Simulation summary

GaAs(110), with one OH on each top Ga and one H on each top As, Si atom (in Cl5Si2; bonded to 3 Cl and Si) of the adsorbed product of the step O-H* + Si2Cl6 → O-Si(SiCl3)Cl2* + HCl (SiCl3 = trichlorosilyl), coverage 0.74 per nm²; PBEsol ΔSCF on r²SCAN+rVV10 geometries (remark: its lab check passed, but had no case like this; the surface is metastable, as it has a lower form; the product may have lower forms); Si 2p3/2 BE (vs. E<sub>vac</sub> of the adsorbate-free surface, one-point calibration to experiment): 107.76 eV
splitting of surface-bound IrO into adsorbed iridium and oxygen atoms on Ir(100); optB88-vdW//rev-vdW-DF2 (remark: the same calculation in rev-vdW-DF2 missed its lab check; a much lower path may exist); forward activation barrier from the adsorbed reactant: 1.64 eV
hydroxylated monoclinic HfO2(001), with 7.6 bridging OH per nm², C atom (in C7H12HfNO; bonded to 3 H and N; one of 2 alike) of the adsorbed product of the step O-Hf(C5H5)(NMe2)2* + H2O → O-Hf(C5H5)(NMe2)(OH)* + HNMe2 (earlier: HfCp(NMe2)3 binds at O-H and loses NMe2 as HNMe2), coverage 0.95 per nm²; PBEsol ΔSCF on r²SCAN+rVV10 geometries (remark: not checked against measurements; the product may have lower forms); ΔBE(C 1s) vs. C bonded to 3 H and 1 N in HfCp(NMe2)3(g): -0.41 eV
gallium phosphide (GaP) (space group No. 216), substitutional Si on the P site at the P core of the undissociated 60° dislocation, Burgers vector 1/2⟨110⟩, line along ⟨110⟩, glide plane (111), core structure: glide set, with a 5/7 ring and a single period, one defect per 15.4 Å of line; r²SCAN; Si nearest-neighbour distance at the dislocation core (q = +1): 2.21 Å; Löwdin Q(Si), core site, charge state +1: 0.16 e; core-centre distance of the minimum-energy site, charge +1: 0.9 Å; excess Voronoi volume of its most stable site in the clean dislocation core, for charge state +1: 6.5 %
N substituting for O near the a-HfO<sub>2</sub>/a-InGaZn<sub>4</sub>O<sub>7</sub> interface, interface 2, depth 2.9 Å into a-InGaZn<sub>4</sub>O<sub>7</sub>, CN(Ga) = 1, CN(Zn) = 3; HISS (remark: one site in one model; the glass itself may hold the carrier; includes a wider rearrangement of the stack; not converged with the cell's size; its depth differs with its charge; the same calculation in HSE06 missed its lab check); +4/+3 trap level above the valence band edge of amorphous InGaZn<sub>4</sub>O<sub>7</sub>: 2.54 eV; +3/-1 trap level above the valence band edge of amorphous InGaZn<sub>4</sub>O<sub>7</sub>: 2.69 eV
clean Nb(110), ordered monolayer of the thiol C12H26S (R-SH → RS* + ½ H2, R = dodecyl), Γ = 4.34 molecules nm⁻², 1/cell; rev-vdW-DF2 (remark: this kind of calculation missed its lab check); d<sub>SAM</sub> (top uncoated-surface atom to top adsorbate atom, excl. H): 14.3 Å
adsorbed Ir monomer at a type-B step (triangular microfacet) on Ag(111); r²SCAN+rVV10 (remark: this method missed its lab check on metal adatoms; the adatom is metastable, as it's lower once it enters or rearranges the surface; functionals disagree on its spin); step-foot adsorption energy, E<sub>ads</sub> = E(slab+atom) − E(slab) − E(atom): -4.444 eV
a shorted capacitor of polar (Pca21) Hf0.5Zr0.5O2 (001) on Ti-ended TiN(111) and under Nb-ended NbN(111), 8 cation planes thick, ordered alloy, rock-salt TiN and rock-salt NbN strained to fit the film, abrupt single-domain model, polarization counted from cubic fluorite, polarized toward the top interface, at the interface that the polarization points away from; r²SCAN+rVV10 (remark: not checked against measurements; an electrode reconstructed); areal density of O(film)–Ti(electrode) contacts: 22.7 per nm²; min. contact length (film O to electrode Ti): 2.07 Å; average O(film)–Ti(electrode) contact distance: 2.16 Å; areal density of Zr(film)–Ti(electrode) contacts: 13.9 per nm²; min. contact length (film Zr to electrode Ti): 2.90 Å; average Zr(film)–Ti(electrode) contact distance: 3.46 Å
RP-type layered perovskite Sr<sub>4</sub>Hf<sub>3</sub>O<sub>10</sub>, (001)-oriented film under -2% biaxial strain, space group P21/c, axes of the ideal Ruddlesden-Popper cell with a ≤ b; PBEsol (remark: not checked against measurements; the Ruddlesden-Popper cell can't hold tilts that may lower it); cell length a: 3.997 Å; length of lattice vector b: 3.997 Å; lattice constant c: 29.577 Å; formula-unit volume: 236.29 Å³; mean bridging-anion bond angle between neighbouring octahedra: 157.5 deg; largest deviation of α, β or γ from 90°: 0.2 deg
Si(111), with one F on each top Si atom, etch step (*Si)3SiF + NF3(g) → (*Si)2SiF2 + *Si(NF2) (NF3 breaking the Si-Si back bond), 1.15 nm² cell; r²SCAN+rVV10 (remark: not checked against measurements; a ligand bridges two atoms, which the equation doesn't show; other bonds change too); reaction energy relative to the separated reactants: -0.71 eV
a-In–Ga–Zn–O with cation ratio In:Ga:Zn = 5:1:6, In atom (neighbours O at 2.13, 2.15, 2.15, 2.19 and 2.21 Å; nearest metal In at 3.29 Å; 5.07 Å from the defect) at an O vacancy holding one H (charge 0; as H on metal; the missing O was bonded to 1 In, 1 Ga and 1 Zn; nearest metals Ga at 2.0 Å, In at 2.1 Å, Zn at 2.5 Å, Zn at 3.3 Å and Zn at 3.7 Å); LAK on r²SCAN geometries (remark: a learned potential made the glass; it may ionize in a larger cell; this form is never the stable one in HSE06); s-channel spin population in the atom's projector augmented-wave sphere: 0.002 electrons; p-projected spin density integrated over the atomic PAW sphere: 0.001 electrons; d contribution to the atomic spin moment inside the PAW sphere: 0.000 electrons
Zr-doped rutile GeO<sub>2</sub> (P42/mnm) with 4.17% of the Ge sites substituted (1.5×10²¹ cm⁻³), without spin-orbit coupling, periodic arrangement of neutral dopant atoms, undoped bulk r2SCAN cell dimensions; LAK on r²SCAN geometries (remark: not checked against measurements); calculated intrinsic band gap of the host material: 2.870 eV; calculated minimum filled-to-empty band gap E<sub>gap</sub> of the doped material across the Brillouin-zone sampling points: 3.110 eV
HfZrO4 (space group Pc), F on O's site next to La on Hf's site, polar orthorhombic phase, Hf and Zr in alternate (001) planes, charge 0, on the O site with 2 Hf at 2.04 to 2.13 Å and 1 Zr at 2.17 Å, atom: F with 1 Hf at 2.10 Å, 1 Zr at 2.26 Å, 1 La at 2.44 Å and 3 O at 2.57 to 2.71 Å, part of the defect; r²SCAN; net Bader charge on F in the ground state: -0.80 e
Ni3Si (space group Pm-3m), interstitial V; RPBE on r²SCAN geometries (remark: not checked against measurements; it pushes an atom of Ni off its site); solution energy of V relative to bulk V: 3.46 eV
Ta (space group P42/mnm), B trapped at a vacancy, the lowest of the inequivalent Ta sites; r²SCAN+rVV10 on rescaled r²SCAN geometries (remark: not checked against measurements); log₁₀ c<sub>v</sub> for 50% B trapping at 100 °C (c<sub>v</sub> in vacancies per host atom): -27.5; log₁₀ c<sub>v</sub> for 50% B trapping at 400 °C (c<sub>v</sub> in vacancies per host atom): -15.9; log₁₀ c<sub>v</sub> for 50% B trapping at 800 °C (c<sub>v</sub> in vacancies per host atom): -10.6
zircon-type HfSiO<sub>4</sub>, P–Ti complex (P<sub>Si</sub>–Ti<sub>Hf</sub>), charge -3, spin 1, about C1 symmetry, nucleus: P with 3 O at 1.56 to 1.60 Å and 1 Si at 2.33 Å, part of the defect, 2.88 Å from the atom with the most spin; HSE06 (remark: the isotropic part lacks core polarization); ³¹P principal hyperfine coupling constant (smallest in magnitude): -0.63 MHz; intermediate-magnitude principal value of the ³¹P hyperfine tensor: -1.72 MHz; largest-magnitude principal value of the ³¹P hyperfine tensor: 3.47 MHz
CHOH on Cp-precovered Rh(111) (1.9 Cp/nm²), 1.57 nm² surface supercell; rev-vdW-DF2; net atoms-in-molecules (AIM) charge of the adsorbate: -0.17 e; work function shift upon adsorption: 0.08 eV; highest unscaled harmonic adsorbate frequency ω<sub>max</sub>: 3245 1/cm
the gas-phase protolysis Hf(N(CH3)2)4 + CH3CH(CH3)OH → Hf(CH3CH(CH3)O)(N(CH3)2)3 + HN(CH3)2; ωB97M-V//ωB97X-D3(BJ) (remark: this method missed its lab check on transition metals' reaction enthalpies); enthalpy change from reactants to products at 298 K: -76.0 kJ/mol; Gibbs free energy of reaction at 100 °C and 1 bar: -74.9 kJ/mol; Gibbs free energy of reaction at 200 °C and 1 bar: -74.2 kJ/mol; Gibbs free energy of reaction at 300 °C and 1 bar: -73.3 kJ/mol; Gibbs free energy of reaction at 400 °C and 1 bar: -72.4 kJ/mol
a-In–Ga–Zn–O with cation ratio In:Ga:Zn = 10:1:1, O atom (bonded to 3 In and 1 Ga at 1.86 to 2.41 Å), undefected host, quenched structure no. 5; LAK on r²SCAN geometries (remark: such values missed their lab check; a learned potential made the glass); electric quadrupole coupling constant C_Q of the O-17 nucleus: 3.48 MHz
amorphous In-Ga-Zn oxide (In:Ga:Zn = 4:1:1), defect-free; r²SCAN (remark: such values missed their lab check, which had only other elements; a learned potential made the glass); per-sample mean magnitude of the ¹¹⁵In nuclear quadrupole coupling constant C_Q, averaged across 7 quenched samples: 199 MHz; lower end of the range of mean ¹¹⁵In C_Q magnitudes across 7 quenched samples: 184 MHz; average magnitude of the ¹¹⁵In quadrupole coupling constant C_Q, highest of 7 melt-quenched structures: 213 MHz; 1σ quench-to-quench scatter of the mean absolute C_Q of ¹¹⁵In (7 quenched samples): 10 MHz
low quartz (SiO<sub>2</sub>), S–Na complex (S<sub>O</sub>–Na<sub>i</sub>), charge 0, spin 1/2, about C1 symmetry, nucleus: Na with 5 O at 2.17 to 2.59 Å and 1 S at 2.69 Å, part of the defect, 2.85 Å from the atom with the most spin; r²SCAN on HSE06 geometries (remark: the isotropic part lacks core polarization); a<sub>iso</sub>(²³Na): 5.05 MHz; anisotropic ²³Na hyperfine constant b (A∥ = a + 2b): 0.37 MHz
cubic Sc<sub>2</sub>O<sub>3</sub>, Mg–N complex (Mg<sub>Sc</sub>–N<sub>O</sub>), charge 0, on the Sc site with 6 O at 2.08 to 2.16 Å, atom: Sc with 1 N at 2.04 Å and 5 O at 2.05 to 2.13 Å, 2.0 Å from the defect; r²SCAN ΔSCF (remark: such values missed their lab check, which had only other elements); Sc 2p BE shift referenced to the same crystallographic site in the pristine host: -0.94 eV; Sc 2p BE shift referenced to the mean over Sc sites in the pristine host: -0.97 eV; Sc 2p initial-state CLS vs. the equivalent site in defect-free bulk: -0.80 eV; final-state contribution to the Sc 2p core-level shift relative to the same site in the perfect crystal: -0.14 eV
elementary step CoCl<sub>2</sub>* → CoCl* + Cl* on CoSi<sub>2</sub>(111) (Si termination) with N(CH<sub>3</sub>)<sub>2</sub> pre-adsorbed at 3.6 per nm², 1.12 nm² surface supercell; rev-vdW-DF2 (remark: the layer rearranges into a higher form than its reference, and a lower one may exist); Co-Cl separation at the saddle point for the dissociating bond: 2.63 Å; imaginary frequency of the transition state (magnitude, rigid slab): 79 1/cm; transition-state net Bader charge of the adsorbate: -0.99 e; zero-point energy contribution to the forward activation barrier: -0.02 eV
antipolar Pbca phase of Hf<sub>0.25</sub>Zr<sub>0.75</sub>O<sub>2</sub> with Sc substituted on 6.25% of the cation sites and 1.56% of the O sites vacant for charge compensation, no applied stress, one SQS realization with cell contents Zr<sub>23</sub>Hf<sub>7</sub>Sc<sub>2</sub>O<sub>63</sub>; PBEsol (remark: not checked against measurements); shortest edge length of the pseudo-cubic unit cell: 5.015 Å; pseudocubic lattice parameter b<sub>pc</sub>, with a<sub>pc</sub> ≤ b<sub>pc</sub> ≤ c<sub>pc</sub>: 5.076 Å; longest cell edge in the pseudocubic setting: 5.233 Å